Calculated properties

DFT-r2SCAN run on ScFe₂In (Pmma) finished: scandium electric field gradient (Vzz) = 2.03 ×10²¹ V/m², (Vxx − Vyy)/Vzz at the Sc site = 0.90, absolute value of eQV_zz/h at the scandium nucleus = 10.8 MHz, highest zero-field quadrupole resonance frequency of the Sc nuclei = 2.11 MHz, indium electric field gradient (Vzz) = 6.39 ×10²¹ V/m², (Vxx − Vyy)/Vzz at the In site = 0.29
DFT-r2SCAN run on CaLa₂RhO₆ (P2₁/c) finished: enthalpy of formation = -2.81 eV atom⁻¹
r²SCAN+rVV10 run on Cs₄YNp₃S₈ (R3̄m), 237Np Mössbauer resonance finished: Np isomer shift relative to NpAl₂ = 22 mm/s
DFT-r2SCAN run on LiBaAgSiS₄ (I4̄) finished: Ag 4d PDOS per atom integrated over occupied states = 9.9, mean energy of the filled silver 4d states measured from the valence band edge = -3.29 eV, Ba 5p PDOS per atom integrated over occupied states = 6.0, mean energy of the filled barium 5p states measured from the valence band edge = -12.64 eV, Si 3p PDOS per atom integrated over occupied states = 2.2, S 3p PDOS per atom integrated over occupied states = 5.0
DFT-r2SCAN run on Sr₂Pd₃Cu (R3̄m) finished: Sr 4d partial density of states at the Fermi level per eV per Sr atom = 0.37, Pd 4d partial density of states at the Fermi level per eV per Pd atom = 0.17, Cu 3d partial density of states at the Fermi level per eV per Cu atom = 0.10
r²SCAN+U run on LiVCl₃ (C2/m) finished: lithium electric field gradient (Vzz) = -0.051 ×10²¹ V/m², (Vxx − Vyy)/Vzz at the Li site = 0.79, absolute value of eQV_zz/h at the lithium nucleus = 0.050 MHz, highest zero-field quadrupole resonance frequency of the Li nuclei = 0.027 MHz, vanadium electric field gradient (Vzz) = -0.77 ×10²¹ V/m², (Vxx − Vyy)/Vzz at the V site = 0.16
DFT-r2SCAN run on Pd2AuAs (Cmcm) finished: CIELAB lightness = 79, CIE a* = 2, b* value = 8, C* (CIELAB color) = 8
DFT-HSE06 run on Cs2MgHF3 (Immm) finished: computed smallest direct gap = 6.32 eV, bandgap calculated with spin–orbit coupling (SOC) = 5.74 eV